Computed values

## Zr3TiSe12 (Cm)
HSE06+D3 results
ΔE<sub>mix</sub> vs. P21/m ZrSe<sub>3</sub> and P21/m TiSe<sub>3</sub>: 7.770 meV atom⁻¹